r2SCAN run on Li2MgGa3 (space group I41/amd) finished: formation enthalpy = -0.18 eV per atom
r2SCAN run on Zr6PdSb2 (space group P-62m) finished: electrical resistivity due to phonon scattering at 300 K along the least resistive direction = 21.92 μΩ·cm, resistivity anisotropy ρ_max/ρ_min = 6.05, r2SCAN electron-phonon resistivity at 77 K in the Ziman approximation = 8.29 μΩ·cm, r2SCAN phonon-limited TCR at 300 K = 0.356 % per K, τ_Drude (300 K, r2SCAN) = 9.6 fs, intraband plasma energy at the r2SCAN level = 3.22 eV
vdW-DF-cx run on TlCuO2 (space group Cmcm) finished: mean atomic volume = 18.2 Å³/atom
r2SCAN run on La3SiBr3 (space group Pm-3m) finished: electrical resistivity due to phonon scattering at 300 K in the direction of highest conductivity, calculated with r²SCAN = 42.03 μΩ·cm, ratio of the largest to the smallest principal resistivity calculated with r2SCAN = 1, Ziman resistivity ρ_e-ph at T = 77 K = 7.33 μΩ·cm, r2SCAN phonon-limited TCR at 300 K = 0.36 % per K, τ_Drude (300 K, r2SCAN) = 10.7 fs, intraband plasma energy at the r2SCAN level = 3.29 eV